Calculated properties

compound, system, method, remark, result
the reaction CHCCCHCHC* → CCHCHC* + CHC* on Ir(211), -, r²SCAN+rVV10//rev-vdW-DF2, the same calculation in rev-vdW-DF2 missed its lab check, E_a from the adsorbed reactant 1.09 eV
the reaction Al(acac)(CH3)2* → Al(CH3)2* + acac* on Rh(111), acac: acetylacetonate, RPBE//rev-vdW-DF2, "a bond is so stretched that an adsorbate may be little more than its pieces; the reactant is unbound in this method, so this means little", E_a from the adsorbed reactant 0.84 eV
reaction Ru(C2H5)Cp(CO)* → Ru(C2H5)(Cp)* + CO* on Ru(10-15), -, rev-vdW-DF2, "this method missed its lab check; the barrier may be far too high, as the path may not begin at the reactant's lowest pose", E_a from the adsorbed reactant 0.54 eV
elementary step CHCNH2* + * → CCNH2* + H* on Co(0001), -, r²SCAN+rVV10//rev-vdW-DF2, the same calculation in rev-vdW-DF2 missed its lab check, E_a from the adsorbed reactant 1.16 eV; E_TS − E(gas-phase reactant) -2.13 eV
*Al(CH3)F2 → *Al(CH3)F + *F on Al3Ta(110) (Al-terminated), -, optB88-vdW//rev-vdW-DF2, the same calculation in rev-vdW-DF2 missed its lab check; the top lies below the separated reactants or products, E_a from the adsorbed reactant 0.67 eV; E_TS − E(gas-phase reactant) -1.44 eV
the reaction CCCC* → CCC* + C* on Al/Ni-terminated NiAl(110), -, RPBE//rev-vdW-DF2, -, E_a from the adsorbed reactant 1.51 eV
splitting of chemisorbed SiH2I into adsorbed SiHI and a hydrogen adatom on Si-terminated MoSi2(112) with the tetragonal structure, -, RPBE//rev-vdW-DF2, -, E_a from the adsorbed reactant 0.82 eV
the reaction CFO* → CO* + F* on Mo(110), -, r²SCAN+rVV10//rev-vdW-DF2, the same calculation in rev-vdW-DF2 missed its lab check, E_a from the adsorbed reactant 0.23 eV
reaction Ru(CH3C(O)CC(CH3)O)(acac)2* → Ru(acac)2* + CH3C(O)CC(CH3)O* on Al-terminated RuAl(100), acac: acetylacetonate, r²SCAN+rVV10//rev-vdW-DF2, "the same calculation in rev-vdW-DF2 missed its lab check; close to its periodic image, so may depend on the cell's size", E_a from the adsorbed reactant 0.95 eV
reaction hfac* → CF3CCHC(CF3)O* + O* on Al-terminated θ-CuAl2(001), hfac: hexafluoroacetylacetonate, optB88-vdW//rev-vdW-DF2, the same calculation in rev-vdW-DF2 missed its lab check; the surface itself rearranges, E_a from the adsorbed reactant 0.18 eV
surface reaction Mo(HCl)(NH2)(ads) → Mo(NH2)(ads) + HCl(ads) on Mo/N-terminated β-Mo2N(001), -, RPBE//rev-vdW-DF2, "only an estimate, as no saddle converged; further bonds break past the saddle; the top lies below the separated reactants or products", E_a from the adsorbed reactant 0.18 eV
the reaction AlHI* → AlI* + H* on Cu(111), -, RPBE//rev-vdW-DF2, an adsorbate has partly split; the top lies below the separated reactants or products, E_a from the adsorbed reactant -0.03 eV
*CH2OH → *CHOH + *H on NbSi2(10-12) (Si-terminated), -, optB88-vdW//rev-vdW-DF2, the same calculation in rev-vdW-DF2 missed its lab check, E_a from the adsorbed reactant 1.20 eV
decomposition of chemisorbed or physisorbed CH3NCH2CHN(CH3)CH3 to surface-bound CH3NCH2CHN(CH2)CH3 and H on Ni/Si-terminated NiSi(111), -, rev-vdW-DF2, this method missed its lab check, E_a from the adsorbed reactant 1.15 eV
surface reaction CH3CH_ads → CH3_ads + CH_ads at the Co/Si-terminated (100) surface of CoSi, -, RPBE//rev-vdW-DF2, -, E_a from the adsorbed reactant 1.24 eV
the reaction CH2C(C)C* → CHC(C)C* + H* on Ni(111), -, rev-vdW-DF2, this method missed its lab check, E_a from the adsorbed reactant 0.95 eV